Simulation summary

formula; space group; functional; E_vac − E_VBM [eV]
(021) Pd3SrO6 surface; Cmmm; r2SCAN meta-GGA; 4.92